formula & system & method & remark & result \\
\hline
GaP (gallium(III) phosphide) & Ga-on-P antisite defect (Ga$_{\mathrm{P}}$), spin-polarized, total moment 2 μB at charge state 0 and 1 μB at charge state -1 & DD-r2SCAN & the spin is unsure; such values missed their lab check & relaxation energy (charge 0, from the geometry of charge -1) 0.24 eV; Huang Rhys factor (charge 0, from the geometry of charge -1) 12; effective phonon energy (charge 0, along the 0/-1 configuration coordinate) 19 meV; relaxation energy (charge -1, from the geometry of charge 0) 0.28 eV; Huang Rhys factor (charge -1, from the geometry of charge 0) 12; effective phonon energy (charge -1, along the 0/-1 configuration coordinate) 22 meV \\
surface reaction Al(C$_{2}$H$_{5}$)Cl_ads → Al(C$_{2}$H$_{5}$)_ads + Cl_ads on RuAl(110), Al/Ru termination & - & r2SCAN+rVV10//rev-vdW-DF2 & this method puts whole depositions too far uphill; the slab's lower magnetic state isn't used & reaction energy (each species adsorbed separately) -0.05 eV \\